DFT results

Q: What does HSE12s give for the (1 0 0) face of Mo₆Ag (space group No. 69) (7.8 Å thick film)?
A: The work function is 3.83 eV.

Task: estimate the HSE06 hybrid DFT result for the (1 1 0) face of Rb₂PdF₃Cl (space group No. 38) (5.3 Å thick film).
Answer: mean distance to the nearest neighbour 2.209 Å, distance between the film's outermost nuclei 4.912 Å and shortest distance between two atoms 1.957 Å

Q: What does PET-OMAD-S (machine-learned potential) give for Ru7Rh2Pt (space group P-6m2)?
A: The bulk modulus is 311 GPa.

Task: estimate the DFT (PBEsol) result for the (100) surface of DyAgSb2 (space group P4/nmm) (4.3 Å film).
Answer: work function 4.50 eV